{"formula": "wurtzite GaN", "sg": "P63mc", "case": "Mn on Ga's site, charge +2, spin 1, about C3v symmetry, nucleus: Ga with 4 N at 1.94 to 1.95 Å, 5.51 Å from the atom with the most spin, mean of 3 alike", "xc": "HSE06", "remark": "the isotropic part lacks core polarization", "isotropic hf interaction constant a of ⁶⁹Ga [MHz]": 1.02, "dipolar hyperfine coupling T(⁶⁹Ga) (A∥ = A_iso + 2T) [MHz]": 0.10}
{"formula": "indium gallium zinc oxide (InGaZnO4)", "sg": "No. 10", "case": "nitrogen interstitial (N_i), Ga and Zn ordered in rows, charge +2, spin 1/2, about Cs symmetry, nucleus: Ga with 5 O at 1.83 to 2.09 Å, 2.47 Å from the atom with the most spin", "xc": "DD-PBE0 on HSE06 geometries", "remark": "the isotropic part lacks core polarization", "isotropic hf interaction constant a of ⁶⁹Ga [MHz]": -19.0, "dipolar hyperfine coupling T(⁶⁹Ga) (A∥ = A_iso + 2T) [MHz]": -0.59}
{"formula": "β-Ga2O3", "sg": "C2/m", "case": "W on Ga's site, charge +2, spin 1/2, on the Ga site with 6 O at a mean 2.00 Å, about Cs symmetry, nucleus: Ga with 4 O at 1.81 to 1.93 Å, 3.4 Å from the atom with the most spin", "xc": "PBEsol on HSE06 geometries", "remark": "the isotropic part lacks core polarization", "isotropic hf interaction constant a of ⁶⁹Ga [MHz]": 12.4, "dipolar hyperfine coupling T(⁶⁹Ga) (A∥ = A_iso + 2T) [MHz]": 0.43}
{"formula": "gallium monoarsenide (GaAs)", "case": "arsenic–gallium divacancy (V_As–V_Ga), charge -1, spin 1/2, about Cs symmetry, nucleus: Ga with 4 As at 2.45 to 2.47 Å, 4.07 Å from the atom with the most spin", "xc": "PBEsol on HSE06 geometries", "remark": "this charge is never the stable one; the isotropic part lacks core polarization", "isotropic hf interaction constant a of ⁶⁹Ga [MHz]": 73.4, "dipolar hyperfine coupling T(⁶⁹Ga) (A∥ = A_iso + 2T) [MHz]": 4.48}
{"formula": "gallium monophosphide (GaP)", "case": "missing gallium atom (V_Ga), charge -1, spin 1, about C3v symmetry, nucleus: Ga with 4 P at 2.36 to 2.37 Å, 4.58 Å from the atom with the most spin, mean of 6 alike", "xc": "DD-PBE0 on HSE06 geometries", "remark": "the isotropic part lacks core polarization", "isotropic hf interaction constant a of ⁶⁹Ga [MHz]": -4.18, "dipolar hyperfine coupling T(⁶⁹Ga) (A∥ = A_iso + 2T) [MHz]": -0.12}